First-principles data

HSE06 on r2SCAN geometries run on amorphous InGaZnO₄ (a-InGaZnO₄), Zn atom (bonded to 4 O; 3.50 Å from the defect) at an O vacancy holding one H (charge -1; as H on metal; the missing O was bonded to 2 In and 2 Zn; nearest metals Zn at 1.6 Å, Zn at 2.2 Å, In at 2.3 Å, In at 2.6 Å and Zn at 3.1 Å) (remark: such values missed their lab check; a learned potential made the glass; it may ionize in a larger cell; metals trap two of the electrons, and in HSE06 such forms are almost never as stable as charge +1; includes a lasting rearrangement of the glass) finished: quadrupole coupling C_Q of ⁶⁷Zn = 14.2 MHz